Calculated properties

Within vdW-DF-C09, HfTi4MoSi4 in P4/m, No. 83 (remark: doubtful: it includes the strain energy of another functional's geometry) is found to have a mixing enthalpy with respect to P4/m Hf5MoSi4 and P4/m Ti5MoSi4 of 22.29 meV atom⁻¹.